DFT results

Calculations on the short-circuited NbN(111)/Pca2_1-Hf0.5Zr0.5O2(001)/NbN(111) heterostructure with each electrode terminated by its N plane (ordered alloy, 8 cation layers thick, NbN (NaCl structure) strained to the film's in-plane lattice, single-domain state, abrupt interfaces, polarization zero at cubic fluorite) with r²SCAN+rVV10 (remark: the same calculation in HSE06 missed its lab check; an electrode reconstructed) yield a hole barrier (interface that the polarization points toward) of 0.94 eV.